r2SCAN+rVV10 run on monoclinic Y2ScSb3 in C2/m finished: K0 = 67 GPa
r2SCAN meta-GGA run on tetragonal Ca2CuNSe in P4/mmm finished: K0 = 81 GPa
r2SCAN meta-GGA run on rhombohedral MnCr2GeSe6 in R3 finished: K0 = 75 GPa
r2SCAN meta-GGA run on orthorhombic La4Pd3Si in Pmm2 finished: K0 = 67 GPa